r2SCAN predicts that FO4PZr [C2/c] has an rms displacement of Zr along the a axis at 298 K of 0.069 Å, a Zr rms displacement from equilibrium along b, ⟨u_b²⟩^(1/2), at 298 K of 0.091 Å, a root-mean-square displacement of zirconium along the c axis at 298 K of 0.069 Å, an rms displacement of P along the a axis at 298 K of 0.073 Å, a P rms displacement from equilibrium along b, ⟨u_b²⟩^(1/2), at 298 K of 0.077 Å and a root-mean-square displacement of phosphorus along the c axis at 298 K of 0.075 Å.
r2SCAN+U predicts that Bi2GeNiO6 [R3] has a root-mean-square displacement of oxygen along the c axis at 298 K of 0.082 Å and an rms thermal displacement of O atoms normal to the c axis at 298 K of 0.084 Å.
r2SCAN predicts that AgMgO7P2 [C2] has an rms displacement of P along the a axis at 298 K of 0.067 Å, a P rms displacement from equilibrium along b, ⟨u_b²⟩^(1/2), at 298 K of 0.067 Å, a root-mean-square displacement of phosphorus along the c axis at 298 K of 0.066 Å, an rms displacement of O along the a axis at 298 K of 0.096 Å, an O rms displacement from equilibrium along b, ⟨u_b²⟩^(1/2), at 298 K of 0.087 Å and a root-mean-square displacement of oxygen along the c axis at 298 K of 0.097 Å.
r2SCAN+rVV10 gives Ag2HgS3SeSn [Cm] an rms displacement of Ag along the a axis at 298 K of 0.223 Å, an Ag rms displacement from equilibrium along b, ⟨u_b²⟩^(1/2), at 298 K of 0.305 Å, a root-mean-square displacement of silver along the c axis at 298 K of 0.233 Å, an rms displacement of Hg along the a axis at 298 K of 0.190 Å, a Hg rms displacement from equilibrium along b, ⟨u_b²⟩^(1/2), at 298 K of 0.195 Å and a root-mean-square displacement of mercury along the c axis at 298 K of 0.201 Å.
r2SCAN+rVV10 gives AcNaPb2Se4 [I4/mmm] a root-mean-square displacement of sodium along the c axis at 298 K of 0.152 Å, an rms thermal displacement of Na atoms normal to the c axis at 298 K of 0.147 Å, a root-mean-square displacement of lead along the c axis at 298 K of 0.124 Å, an rms thermal displacement of Pb atoms normal to the c axis at 298 K of 0.126 Å, a root-mean-square displacement of actinium along the c axis at 298 K of 0.104 Å and an rms thermal displacement of Ac atoms normal to the c axis at 298 K of 0.094 Å.
r2SCAN gives BaGe2O7Zr [C2] an rms displacement of Ba along the a axis at 298 K of 0.085 Å, a Ba rms displacement from equilibrium along b, ⟨u_b²⟩^(1/2), at 298 K of 0.078 Å, a root-mean-square displacement of barium along the c axis at 298 K of 0.110 Å, an rms displacement of Zr along the a axis at 298 K of 0.062 Å, a Zr rms displacement from equilibrium along b, ⟨u_b²⟩^(1/2), at 298 K of 0.066 Å and a root-mean-square displacement of zirconium along the c axis at 298 K of 0.067 Å.
r2SCAN predicts that CaCu2F8Sr [I-4] has a root-mean-square displacement of strontium along the c axis at 298 K of 0.097 Å, an rms thermal displacement of Sr atoms normal to the c axis at 298 K of 0.094 Å, a root-mean-square displacement of calcium along the c axis at 298 K of 0.099 Å, an rms thermal displacement of Ca atoms normal to the c axis at 298 K of 0.093 Å, a root-mean-square displacement of copper along the c axis at 298 K of 0.143 Å and an rms thermal displacement of Cu atoms normal to the c axis at 298 K of 0.090 Å.
r2SCAN predicts that LiHgPS4 [I-4] has a root-mean-square displacement of lithium along the c axis at 298 K of 0.184 Å, an rms thermal displacement of Li atoms normal to the c axis at 298 K of 0.156 Å, a root-mean-square displacement of mercury along the c axis at 298 K of 0.184 Å, an rms thermal displacement of Hg atoms normal to the c axis at 298 K of 0.168 Å, a root-mean-square displacement of phosphorus along the c axis at 298 K of 0.112 Å and an rms thermal displacement of P atoms normal to the c axis at 298 K of 0.114 Å.
r2SCAN predicts that CuO4PTl [C2/c] has an rms displacement of Tl along the a axis at 298 K of 0.132 Å, a Tl rms displacement from equilibrium along b, ⟨u_b²⟩^(1/2), at 298 K of 0.158 Å, a root-mean-square displacement of thallium along the c axis at 298 K of 0.145 Å, an rms displacement of Cu along the a axis at 298 K of 0.102 Å, a Cu rms displacement from equilibrium along b, ⟨u_b²⟩^(1/2), at 298 K of 0.091 Å and a root-mean-square displacement of copper along the c axis at 298 K of 0.106 Å.
r2SCAN predicts that Pd3Se2 [R32] has a root-mean-square displacement of palladium along the c axis at 298 K of 0.085 Å, an rms thermal displacement of Pd atoms normal to the c axis at 298 K of 0.090 Å, a root-mean-square displacement of selenium along the c axis at 298 K of 0.082 Å and an rms thermal displacement of Se atoms normal to the c axis at 298 K of 0.083 Å.
r2SCAN gives Cu2SnS2 [Pm] an rms displacement of Cu along the a axis at 298 K of 0.203 Å, a Cu rms displacement from equilibrium along b, ⟨u_b²⟩^(1/2), at 298 K of 0.153 Å, a root-mean-square displacement of copper along the c axis at 298 K of 0.218 Å, an rms displacement of Sn along the a axis at 298 K of 0.120 Å, a Sn rms displacement from equilibrium along b, ⟨u_b²⟩^(1/2), at 298 K of 0.138 Å and a root-mean-square displacement of tin along the c axis at 298 K of 0.138 Å.
r2SCAN predicts that MgS4Zn3 [Pm] has an rms displacement of S along the a axis at 298 K of 0.093 Å, a S rms displacement from equilibrium along b, ⟨u_b²⟩^(1/2), at 298 K of 0.094 Å and a root-mean-square displacement of sulfur along the c axis at 298 K of 0.094 Å.